DFT results

Q: What does HSE06 on r2SCAN geometries give for an Ni atom dissolved interstitially in amorphous Y₂Si₂O₇ (charge state +1, averaged over cells) (remark: not checked against measurements; a learned potential made the glass)?
A: The barrier to migrate 10 Å from its lowest site is 1.42 eV.